Simulation summary

[r2SCAN meta-GGA] MgCdHg₈S₈Se₂ (C2): mean separation ⟨d⟩ between magnesium and its 4 closest neighbors = 2.458 angstrom, mean separation ⟨d⟩ between cadmium and its 4 closest neighbors = 2.556 angstrom